Computed values

With HSE06-D3(BJ)//r2SCAN+rVV10, we obtain for the etch step *Zn + *OH + HF(g) + NH3(g) → *Zn-F + H2O(g) + NH3(g) (HF turning OH into H2O, with NH3 as the proton's relay, with its F going to Zn) on OH-covered amorphous InGaZnO4 (6.9 nm⁻²) (in-plane supercell area: 1.16 nm2) (remark: not checked against measurements; a better way to the gas may need less; one patch of a glass that a learned potential made; the product is barely a minimum; the surface is metastable, as it has a lower form) a desorption energy of both gaseous products of 1.95 eV.